HSE06 on r2SCAN geometries predicts that an O atom (bonded to 1 Ga and 2 Zn; 2.93 Å from the defect) at an O vacancy holding one H (charge +1; as H on metal; the missing O was bonded to 2 Ga and 1 Zn; nearest metals Zn at 1.9 Å, Ga at 1.9 Å, Ga at 1.9 Å, Ga at 3.2 Å and Ga at 3.4 Å) in amorphous oxide with a metal composition of In:Ga:Zn = 1:1:4 (remark: such values missed their lab check; a learned potential made the glass; the sign means little, as η is near 1) has a C_Q(¹⁷O) of -4.32 MHz.